First-principles data

When L10 NiPt (P4/mmm, tetragonal) (under biaxial strain of +2.4% in the (100) plane) is calculated with EAM (force field), the energy relative to the unstrained structure is 11.74 meV/atom and the mean in-plane normal stress in the tension-positive convention is 6.232 GPa.